Calculated properties

B2GP-PLYP-D3(BJ)//ωB97X-D3(BJ) run on ionizing electron–RuCl(CO) collision producing RuCl + CO⁺ + 2e in the gas phase (remark: not checked against measurements; a ground state's spin is unsure) finished: thermochemical threshold energy at 0 K = 15.98 eV
CCSD(T)//ωB97X-D3(BJ) run on Ru(CO)3⁺ formation from gas-phase RuCl(CO)3 (e⁻ + RuCl(CO)3 → Ru(CO)3⁺ + Cl + 2e⁻) (remark: not checked against measurements) finished: thermochemical threshold energy at 0 K = 10.96 eV
ωB97M-V//ωB97X-D3(BJ) run on gas-phase ion-pair formation e⁻ + SiMe(NH2)3 → SiMe(NH2)2⁺ + NH2⁻ + e⁻ (remark: not checked against measurements) finished: thermochemical threshold energy at 0 K = 9.45 eV
CCSD(T)//ωB97X-D3(BJ) run on dissociative ionization of gaseous InCl2(PH3) to InCl2⁺ + PH3 + 2e⁻ by electron impact (remark: not checked against measurements) finished: thermochemical threshold energy at 0 K = 8.55 eV
CCSD(T)//ωB97X-D3(BJ) run on Mo(CO)4 + H⁻ channel of DEA to gaseous MoH(CO)4 (remark: not checked against measurements) finished: thermochemical threshold energy at 0 K = 0.96 eV
CCSD(T)//ωB97X-D3(BJ) run on the gas-phase ion-pair formation e⁻ + AcOMe → CH3C(O)OCH2⁺ + H⁻ + e⁻, parent molecule: methyl acetate (remark: not checked against measurements) finished: thermochemical threshold energy at 0 K = 10.64 eV
CCSD(T)//ωB97X-D3(BJ) run on gas-phase dissociative electron attachment e⁻ + Cu(OiPr) → Cu⁻ + OiPr (remark: not checked against measurements) finished: thermochemical threshold energy at 0 K = 1.66 eV
B2GP-PLYP-D3(BJ)//ωB97X-D3(BJ) run on the gas-phase dissociative ionization e⁻ + Ge(NH2)4 → Ge(NH2)3⁺ + NH2 + 2 e⁻ (remark: not checked against measurements) finished: thermochemical threshold energy at 0 K = 9.77 eV
CCSD(T)//ωB97X-D3(BJ) run on the gas-phase dissociative electron attachment e⁻ + GaH2I → GaHI + H⁻ (remark: not checked against measurements) finished: thermochemical threshold energy at 0 K = 2.56 eV
r2SCAN-D4//ωB97X-D3(BJ) run on gas-phase dissociative electron attachment e⁻ + GePhCl3 → GeCl3 + Ph⁻ (remark: not checked against measurements) finished: thermochemical threshold energy at 0 K = 2.56 eV
B2GP-PLYP-D3(BJ)//ωB97X-D3(BJ) run on the gas-phase dissociative ionization e⁻ + GeH2Cl → GeH2⁺ (as loosely held pieces) + Cl + 2 e⁻ (remark: not checked against measurements) finished: thermochemical threshold energy at 0 K = 11.77 eV
ωB97M-V//ωB97X-D3(BJ) run on the gas-phase dissociative ionization e⁻ + MoOCl(OMe) → MoCl(OMe)⁺ + O + 2 e⁻ (remark: not checked against measurements) finished: thermochemical threshold energy at 0 K = 14.06 eV